First-principles data

BeGeRu (No. 107) (temperature: 300) was studied in r2SCAN (remark: without scattering by electrons), where its LTC in the direction of easiest heat flow at 300 K from the phonon Boltzmann equation at the r2SCAN level equals 23.33 W/m-K, its r2SCAN-BTE orientationally averaged lattice thermal conductivity at 300 K in the isotopically pure limit equals 26.18 W/m-K, its κL along a at 300 K (BTE, r2SCAN) equals 23.33 W/m-K, its lattice thermal cond. κ_latt ∥ b (T = 300 K, r2SCAN, Boltzmann eq.) equals 23.33 W/m-K and its lattice thermal conductivity along [001] at 300 K obtained by solving the BTE with r2SCAN force constants equals 20.91 W/m-K.